substitutional tungsten on an niobium site in a-NbN, mean of the per-site values by r2SCAN meta-GGA (remark: not checked against measurements; a learned potential made the glass; the electronic state varies in some hops; sites were chosen for an easy hop of the host's atom) => Em into a neighbouring V_Nb 1.48 eV, vacancy-assisted diffusion activation energy measured from the Nb self-diffusion value (difference of migration barriers, less the binding to the vacancy) 0.15 eV
Cu on Nb's site in amorphous NbN, mean over sites by RPBE on r2SCAN geometries (remark: not checked against measurements; a learned potential made the glass; some hops end in hardly any well; only 2 sites gave a value; sites were chosen for an easy hop of the host's atom) => Em into a neighbouring V_Nb 0.17 eV